DFT results

monoclinic NbTe2 [C2/m] / DFT (r2SCAN) / computed band gap 0.0 eV [experiment: band gap = 0 eV (a metal, no gap)]